Simulation summary

DFT (LDA) predicts that Be2Pd (Fd-3m, No. 227) has a modulus of rigidity of 67 GPa and an elastic modulus of 179 GPa.
Boltzmann equation in PET-MAD, on a structure that the potential relaxed and DFT didn't predicts that HgAu2Re2CrB6P12 (P-62m, No. 189) (temperature: 300) has an isotropic average of the lattice thermal conductivity κl at 300 K from MLP-based BTE calculations of 22.05 W/mK, a lattice contribution to the thermal conductivity at 300 K, maximum over all directions (Boltzmann transport, machine-learnt potential) of 22.62 W/mK, a MLIP-BTE phonon thermal conductivity at 300 K, minimised over all directions of 20.90 W/mK, a lattice thermal conductivity anisotropy ratio κ_max/κ_min at 300 K (BTE, machine-learned potential) of 1.08, an average isotopically pure lattice thermal conductivity at 300 K (BTE, machine-learning potential) of 23.06 W/mK and a mean relative phonon linewidth at 300 K (BTE, machine-learning potential) of 0.46 %.